Computed values

Formula; Symmetry; Functional; Energy of mixing from AgAlSeTe and AgGaSeTe in the I212121 structure [meV/atom]
Ag2AlGaSe2Te2; C2; PET-OMat-S+D3(BJ) (machine-learned potential); 0.292